formula & symmetry & theory & density of states at the Fermi level [per eV per atom] \\
\hline
Cr4Mn & #87 & r2SCAN meta-GGA & 0.58 \\
Zr4IrCu & #65 & r2SCAN meta-GGA & 0.44 \\
LaRuGa4 & Pmma & r2SCAN meta-GGA & 0.38 \\
La2Pt4ZnSi3 & #115 & r2SCAN meta-GGA & 0.49 \\
Pt5InSi & #123 & r2SCAN meta-GGA & 0.42 \\
Y4AgAu2 & #166 & r2SCAN meta-GGA & 0.84 \\
Ba2AgIn3Sn4 & P-4m2 & r2SCAN meta-GGA & 0.32 \\
YCuAl11 & #12 & r2SCAN meta-GGA & 0.43 \\